Computed values

Task: estimate the DFT (r2SCAN) result for interstitial O near the interface of SiO2 on Si0.75Ge0.25(001) strained to Si (0.9 Å into the Si0.75Ge0.25 from interface 2, bonded to 2 Si at charge 0) (remark: one site in one model; shallow levels aren't counted; the defect moves or rebonds away from this site).
Answer: charge state with the lowest formation energy at every Fermi level in the Si0.75Ge0.25 gap 0.00 e